Calculated properties

crystal  space group  theory  result
InNb2C MAX phase  -  r2SCAN  spin polarisation of the current, negative for the minority spin 0.00 %; lowest plasma frequency of any direction 3.04 eV; highest plasma frequency of any direction 4.66 eV; resistivity times mean free path 15.0 10⁻¹⁶ Ω m²; resistivity times mean free path, along the best axis 12.7 10⁻¹⁶ Ω m²; resistivity times mean free path, along the worst axis 23.7 10⁻¹⁶ Ω m²
Sc3In2Se6  C2/m  r2SCAN+rVV10  spin polarisation of the current, negative for the minority spin 0.00 %; root-mean-square Fermi velocity 3.97 10⁵ m/s; lowest plasma frequency of any direction 1.70 eV; resistivity times mean free path 43.0 10⁻¹⁶ Ω m²; resistivity times mean free path, along the best axis 31.4 10⁻¹⁶ Ω m²; resistivity times mean free path, along the worst axis 65.0 10⁻¹⁶ Ω m²
Mo3Ti  Immm  r2SCAN  spin polarisation of the current, negative for the minority spin 0.00 %; lowest plasma frequency of any direction 5.15 eV; highest plasma frequency of any direction 6.66 eV; resistivity times mean free path 8.9 10⁻¹⁶ Ω m²; resistivity times mean free path, along the best axis 7.4 10⁻¹⁶ Ω m²; resistivity times mean free path, along the worst axis 11.5 10⁻¹⁶ Ω m²
Y3GeN2  P6_3/mmc  r2SCAN  spin polarisation of the current, negative for the minority spin 0.00 %; lowest plasma frequency of any direction 1.31 eV; highest plasma frequency of any direction 4.07 eV; resistivity times mean free path 29.7 10⁻¹⁶ Ω m²; resistivity times mean free path, along the best axis 21.1 10⁻¹⁶ Ω m²; resistivity times mean free path, along the worst axis 158.3 10⁻¹⁶ Ω m²
Ti4ScN4  I4/m  r2SCAN  spin polarisation of the current, negative for the minority spin 0.00 %; lowest plasma frequency of any direction 3.02 eV; highest plasma frequency of any direction 4.84 eV; resistivity times mean free path 17.0 10⁻¹⁶ Ω m²; resistivity times mean free path, along the best axis 11.2 10⁻¹⁶ Ω m²; resistivity times mean free path, along the worst axis 23.0 10⁻¹⁶ Ω m²
MnP-type NiSi  -  r2SCAN  spin polarisation of the current, negative for the minority spin 0.00 %; lowest plasma frequency of any direction 5.01 eV; highest plasma frequency of any direction 5.71 eV; resistivity times mean free path 12.8 10⁻¹⁶ Ω m²; resistivity times mean free path, along the best axis 10.8 10⁻¹⁶ Ω m²; resistivity times mean free path, along the worst axis 14.9 10⁻¹⁶ Ω m²
InCd2Pd  P6_3/mmc  r2SCAN  spin polarisation of the current, negative for the minority spin 0.00 %; lowest plasma frequency of any direction 4.70 eV; highest plasma frequency of any direction 7.08 eV; resistivity times mean free path 14.1 10⁻¹⁶ Ω m²; resistivity times mean free path, along the best axis 12.0 10⁻¹⁶ Ω m²; resistivity times mean free path, along the worst axis 21.8 10⁻¹⁶ Ω m²
Rh2Mg  P6_3/mmc  r2SCAN+rVV10  spin polarisation of the current, negative for the minority spin 0.00 %; root-mean-square Fermi velocity 4.72 10⁵ m/s; lowest plasma frequency of any direction 3.39 eV; resistivity times mean free path 10.7 10⁻¹⁶ Ω m²; resistivity times mean free path, along the best axis 9.2 10⁻¹⁶ Ω m²; resistivity times mean free path, along the worst axis 16.3 10⁻¹⁶ Ω m²